First-principles data

r2SCAN predicts that a Mgᵢ center in monoclinic HfO₂ has a magnesium Bader net charge at a total defect charge of +2 of 1.72 e. PBEsol gives randomly placed W vacancies in WC (P-6m2) (2.9 per 100 lattice sites, or 6% of the W sites) a density of states at the Fermi level of 0.24 states/(eV atom). DD-PBE0 on HSE06 geometries predicts that the (Hᵢ + Hᵢ) complex in h-BN (P6₃/mmc) (at the measured lattice, charge -1, spin 1/2, about C2h symmetry, nucleus: N with 3 B at 1.44 to 1.45 Å, 3.49 Å from the atom with the most spin, mean of 2 alike) (remark: this charge is never the stable one) has a ¹⁴N isotropic hyperfine coupling constant of 0.06 MHz, a dipolar hyperfine coupling T of ¹⁴N (A∥ = A_iso + 2T) of 0.24 MHz, a ¹⁴N nuclear quadrupole coupling constant of -0.14 MHz and a Voronoi spin population of the atom of 0.004 electrons. PBEsol on r2SCAN+rVV10 geometries gives the perovskite phase of BaTiO₃ (stress-free, space group R3m, pseudocubic axes a ≤ b ≤ c) (remark: not checked against measurements) an average a-axis dynamical effective charge of oxygen of -3.00 e, an average Born effective charge of O along the b axis of -3.00 e and an avg. O Born effective charge (BEC, cc component) of -3.00 e. r2SCAN + T-matrix and Boltzmann transport gives a Tiᵢ center in C (Fd-3m) (neutral) (remark: this method missed its lab check) a defect concentration for a 10% reduction in lattice thermal conductivity at 300 K of 1.1e+18 cm⁻³ and a defect concentration for a 50% reduction in lattice thermal conductivity at 300 K of 1.4e+19 cm⁻³. r2SCAN+rVV10 predicts that the reaction HfCp(NMe2)3 → C11H22HfN3* + H* (by C-H scission; HfCp(NMe2)3 = (cyclopentadienyl)tris(dimethylamido)hafnium) at a full inhibitor layer of butyl(dimethylamino)dimethylsilane (bound by SiMe2(nBu)(NMe2) → SiC8H20N* + ½ H2; 1.3 per nm²), less one molecule per cell, on bare Cu(111) (1.48 nm² cell) has a partial charge of the reacting Cu atom at the transition state from Bader analysis of 0.04 e, a partial charge of the reacting C atom at the transition state from Bader analysis of 0.58 e and a partial charge of the reacting H atom at the transition state from Bader analysis of -0.24 e. scalar-relativistic r2SCAN gives the isolated neutral Cl–Rb diatomic system (lowest electronic state found, spin-unrestricted) a net unpaired electron count at an internuclear distance of 0.5 Å of 2, a net unpaired electron count at an internuclear distance of 0.6 Å of 2, a net unpaired electron count at an internuclear distance of 0.7 Å of 2, a net unpaired electron count at an internuclear distance of 0.8 Å of 2, a net unpaired electron count at an internuclear distance of 0.9 Å of 2 and a net unpaired electron count at an internuclear distance of 1 Å of 2. scalar-relativistic CCSD(T) predicts that an isolated Cs⁰–Cs⁰ atom pair (lowest electronic state found, relative to the separate atoms) (remark: not checked against measurements) has an E_int at R = 2.6 Å of 2.977 eV, an E_int at R = 2.8 Å of 1.652 eV, an E_int at R = 3 Å of 0.895 eV, an E_int at R = 3.25 Å of 0.362 eV, an E_int at R = 3.5 Å of 0.103 eV and an E_int at R = 3.75 Å of -0.097 eV. optB88-vdW//r2SCAN+rVV10 predicts that the reaction [C5H9O2]* + HfCp(NMe2)3 → NMe2* + [C5H9O2]Hf(C5H5)(NMe2)2 (HfCp(NMe2)3 = (cyclopentadienyl)tris(dimethylamido)hafnium) at a full inhibitor layer of pivalic acid (bound by tBuCOOH + OH* → C5H9O2* + H2O; 2.8 per nm²) on amorphous SiO2 with 4.1 OH per nm² (1.45 nm² cell) (remark: not checked against measurements; one patch of a glass that a learned potential made; the slab has a lower form) has a reaction energy from the separated reactants to the adsorbed products of -1.46 eV and a reaction energy from the separated reactants to the separated products of -0.81 eV. HSE06 predicts that the (Li_{Zn} + N_{O}) complex in InGaZnO₄ (P2/m) (Ga and Zn ordered in rows, charge +3, spin 1/2, on the O site with 2 Ga and 2 Zn at a mean 1.99 Å, about C1 symmetry, nucleus: N with 2 O at 1.32 to 1.38 Å and 1 Li at 1.86 Å, part of the defect and with the most spin) has a ¹⁴N isotropic hyperfine coupling constant of 40.0 MHz, a dipolar hyperfine coupling T of ¹⁴N (A∥ = A_iso + 2T) of 39.4 MHz, a ¹⁴N nuclear quadrupole coupling constant of 5.22 MHz, a η_EFG of 0.40, a Voronoi spin population of the atom of 0.619 electrons and a site-projected net spin of s character (PAW sphere) of 0.022 electrons. PBEsol gives m-Hf₀.₅Zr₀.₅O₂ (space group P21/c) with substitutional Nb at 12.5% of cation sites and N at 6.25% of anion sites (stress-free, one quasi-random Hf14Zr14Nb4O60N4 cell) (remark: not checked against measurements) an orientationally averaged ε∞ of 5.64. LDA gives a stack of MoSe2, WSe2 and WSe2 (bottom to top) in AbA BcB CaC stacking (sites lettered from the bottom, anions in capitals, strained to a common lattice) (remark: not checked against measurements) a computed energy gap of 0.98 eV. DLPNO-CCSD(T)/CBS//B3LYP-D4 plus ωB97M-V/SMD solvation gives the aq. reaction producing SiF(OH)(PH₂)(SiH₃) + H₂ from HF + SiH(OH)(PH₂)(SiH₃) (undissociated molecules at 1 mol/L in pure water, no explicit solvent) (remark: checked against only a few measurements; the continuum hydrates HF too weakly) a G(products) − G(reactants) at 25 °C of -111.7 kJ mol⁻¹. r2SCAN+rVV10 predicts that the band of the skeletal bend at Mo bonded to Cl and three O (mixed with the skeletal bend at In bonded to six O; 3 modes per cell) at the reacting site after the step O-H* + MoO2Cl2 → O-MoO2Cl* + HCl on hydroxylated bixbyite In2O3(111), with 3.4 bridging OH per nm² (1.8 nm² cell) (remark: such values missed their lab check in r2SCAN+rVV10; the product may have lower forms) has a harmonic freq. (intensity-weighted avg.) of 339 cm-1 and a harmonic frequency with H replaced by D of 339 cm-1. optB88-vdW//rev-vdW-DF2 gives atomic F adsorbed on Si-terminated C54-TiSi2(111) (remark: the same calculation in rev-vdW-DF2 missed its lab check) an E_ads (negative if bound) of -5.01 eV and a reaction energy of formation from gaseous HF and gaseous H₂ of -1.22 eV. PBEsol on HSE06 geometries gives the (Au_{Si} + Hᵢ) complex in Si (charge -1, spin 1/2, about C1 symmetry, nucleus: Si with 4 Si at 2.36 to 2.37 Å, 3.81 Å from the atom with the most spin) a Voronoi spin population of the atom of 0.033 electrons.